Crystal  Space group  Functional  Compression modulus [GPa]
orthorhombic Ho2CoGe6  Cmce  DFT (r2SCAN)  102